Computed values

According to Boltzmann equation in r2SCAN+rVV10, CdBe4Te5 (I-4m2) has a κph anisotropy ratio (max/min, 300 K, r2SCAN-BTE) of 2.66, a smallest eigenvalue of the κL tensor at 300 K (r2SCAN-BTE) of 5.11 W m-1 K-1, an average frequency-normalised phonon broadening at 300 K from r2SCAN including dispersion interactions of 0.7 % and a Tr(κL)/3 at 300 K from DFT (r2SCAN) and the Boltzmann transport equation of 10.78 W m-1 K-1.

According to r²SCAN, BaCdBi₂ (I4/mmm) has a K0 of 34 GPa.

At the r2SCANh level, Mg₂ZrO₄ (P4₁22) shows an ε_inf of 3.30, a lowest optical phonon frequency at Γ of 110 cm-1 and a maximum phonon frequency ω_max at Γ (with NAC) of 747 cm-1.

At the r2SCAN0 level, CsZnGaF₆ (Imma) (remark: without LO-TO splitting) shows a highest optical phonon frequency at Γ of 621 cm-1.

According to r²SCAN, DyMgPd (P6̄2m) has an intermediate principal plasma energy normalized to the largest of 0.67, a solar absorptance αs (flat surface) of 35 %, a daylight transmittance at a film thickness of 10 nm of 33 %, a negative of the ratio of the real to the imaginary part of the permittivity at 633 nm of 0.55, a reflectance at 633 nm of 63 % and a polarization contrast in reflectance at 633 nm of 2 points.

According to r²SCAN, Ni₅Si (Cmmm) has a V/N of 10 Å³/atom.

At the HSE level, HfV2O7 (Pa-3) shows an ω_max(Γ) in HSE06 without LO-TO splitting of 1078 cm-1, a Raman scattering efficiency of the strongest peak above 50 cm⁻¹ (HSE06) of 412.7 10⁻⁹ per cm and steradian, a total Raman scattering efficiency above 50 cm⁻¹ (HSE06, LO modes excluded) of 967.4 10⁻⁹ per cm and steradian, an area of the dominant Raman line normalised to that of the whole spectrum, from the HSE06 hybrid functional of 43 % and a frequency of the highest-intensity Raman-active mode at the HSE06 level of 821 cm-1.

According to r2SCAN+rVV10, EuDyCuS₃ (Pnma) has a density of 6.30 g/cc and an energy above the convex hull of competing phases of -17 meV/atom.